Formula & Case & Functional & Remark & log₁₀ of the upper-bound high-pressure-limit rate coefficient in s⁻¹ at 200 °C & log₁₀ of the upper-bound high-pressure-limit rate coefficient in s⁻¹ at 300 °C & log₁₀ of the upper-bound high-pressure-limit rate coefficient in s⁻¹ at 400 °C \\
\hline
the gas-phase reaction TiH → Ti + H & - & a collision-limit estimate on PBE0-D3(BJ) & not checked against measurements; a ground state's spin is unsure & -12.9 & -8.0 & -4.6 \\
gas-phase reaction GaF3(NCMe) → GaF3 + MeCN & NCMe: acetonitrile & a collision-limit estimate on ωB97M(2)//PBE0-D3(BJ) & not checked against measurements & 4.7 & 6.9 & 8.4 \\
gas-phase reaction BCl → B + Cl & - & a collision-limit estimate on CCSD(T)//PBE0-D3(BJ) & not checked against measurements & -39.6 & -29.9 & -23.2 \\
the gas-phase reaction BH2(OtBu) → BH2 + OtBu & - & a collision-limit estimate on r²SCAN-D4//PBE0-D3(BJ) & not checked against measurements & -42.6 & -31.8 & -24.3 \\
gas-phase reaction AlF3(thf) → AlF3 + THF & thf: tetrahydrofuran & a collision-limit estimate on r²SCAN-D4//PBE0-D3(BJ) & not checked against measurements & -0.4 & 2.8 & 5.0 \\
gas-phase reaction AlMe(NMe2)2 → AlMe(NMe2) + NMe2 & - & a collision-limit estimate on ωB97M(2)//PBE0-D3(BJ) & not checked against measurements & -23.1 & -15.7 & -10.5 \\
gas-phase reaction ZrCl(OMe)3 → Zr(OMe)3 + Cl & - & a collision-limit estimate on r²SCAN-D4//PBE0-D3(BJ) & not checked against measurements & -37.5 & -27.8 & -21.0 \\
gas-phase reaction Ir(MeCp)(C4H6) → Ir(MeCp) + butadiene & C4H6: butadiene & a collision-limit estimate on PBE0-D3(BJ) & not checked against measurements & -29.8 & -20.9 & -14.7 \\